Computed values

With PBE0@PBE, we obtain for the (110) surface of SiCO4 (C2221) (13.3 Å film) a CBM depth below vacuum of 4.48 eV.
Calculations on MoSi3C4 (P3m1, trigonal) with LAK (remark: doubtful: the average over energy may be far from the value at the Fermi level itself, and can even change the other way) yield an average DOS within approximately ±0.4 eV of the Fermi level of 0.265 states/eV per atom.